DFT results

| compound | space group | system | method | remark | result |
|---|---|---|---|---|---|
| Zr5TaZn4 | P4/mmm | (110) surface, 7.1 Å film | BEEF-vdW | - | work function 4.19 eV |
| Hf2Ta3 | C2/m | - | PET-OMat-S (machine-learned potential) | without LO-TO splitting | top optical phonon 129 cm-1 |
| InAl5P5Sb | Cm | neutral vacancy on the P sublattice (site 3 of 5), 36-site supercell | DFT (LDA) | doubtful: the k-mesh, or the interpolation on it, may be too coarse | net spin moment of the cell 0.440 μB; largest spin moment on one atom 0.031 μB |
| MgScNiCu(110) surface | F-43m | t_film = 8.8 Å | DFT-PBEsol | - | density of states within about 0.2 eV of the Fermi level 0.692 states/eV per atom |